Computed values

At the PBEsol on HSE06 geometries level, a $\mathrm{Ni_{Al}}$ center in wurtzite AlN (charge 0, spin 3/2, about C3v symmetry, nucleus: Al with 4 N at 1.89 to 1.90 Å, 3.07 Å from the atom with the most spin, mean of 3 alike) (remark: the isotropic part lacks core polarization) shows an isotropic component of the aluminum-27 hyperfine interaction of 1.23 MHz and a ²⁷Al anisotropic hyperfine constant b (A∥ = a + 2b) of 0.68 MHz.

At the r²SCAN on HSE06 geometries level, F on O's site next to Mg on Al's site in θ-Al2O3 (space group C2/m) (charge +1, spin 1/2, on the O site with 3 Al at a mean 1.83 Å and the Al site with 6 O at a mean 1.93 Å, about C1 symmetry, nucleus: Al with 4 O at 1.73 to 1.83 Å, 1.83 Å from the atom with the most spin) (remark: HSE06, which gave the structure, may spread the hole too far; the isotropic part lacks core polarization) shows an isotropic component of the aluminum-27 hyperfine interaction of -19.0 MHz and a ²⁷Al anisotropic hyperfine constant b (A∥ = a + 2b) of 0.79 MHz.